Calculated properties

When an O vacancy near the interface of SiO2 on relaxed Si0.25Ge0.75(001) (0.1 Å into the Si0.25Ge0.75 from interface 1, total charge 0, reaction: Si-Si + HF → Si-F + H-Si) is calculated with DFT-r2SCAN (remark: one path at one site in one model; an end point may not be fully relaxed; the path dips below its end; not checked against measurements), the energy of the final state relative to the neutral site alone and HF in the gas is -0.18 eV.